PBEsol gives La₂Y₆Ge₃Se₅ [R3̄m] a density of states within about 0.4 eV of the Fermi level of 0.306 states/eV per atom and an energy of mixing from La8Ge3Se5 and Y8Ge3Se5 in the R-3m structure of 41.67 meV/atom.
r2SCAN-L gives a neutral O interstitial in MgY3N [Pm-3m] (40-atom cell) a density of states within about 0.4 eV of the Fermi level of 0.764 states/eV per atom.
GFN1-xTB (tight binding) gives a nitrogen-on-oxygen substitution (NO) (site 3 of 8) in NbTi₃O₈ [Cm] (substitution level 1/24) a density of states within about 0.4 eV of the Fermi level of 0.490 states/eV per atom.
HSE06+D3(BJ) gives NbMo₃Se₇Te [P1] a density of states within about 0.4 eV of the Fermi level of 0.276 states/eV per atom.
BEEF-vdW predicts that a neutral Se-on-Sb antisite (next to 1 S) in Sb6S2Se2Te5 [P-1] (30-atom cell) has a density of states within about 0.4 eV of the Fermi level of 0.164 states/eV per atom.
PBEsol gives NbV₃O₈ [Cm] a density of states within about 0.4 eV of the Fermi level of 0.429 states/eV per atom, a spin polarisation near the Fermi level of 88.48 % and a largest spin moment on one atom of 1.210 μB.
optB88-vdW predicts that SrCu₂Al₃ [Cmcm] has a density of states within about 0.4 eV of the Fermi level of 0.247 states/eV per atom.
r2SCAN+rVV10 predicts that Mn substituting for Ta (site 1 of 4) in Ta8Nb2C5 [P-1] (1 in 16) has a density of states within about 0.4 eV of the Fermi level of 0.302 states/eV per atom, a spin polarisation near the Fermi level of 12.01 %, a net spin moment of the cell of 2.794 μB and a largest spin moment on one atom of 3.124 μB.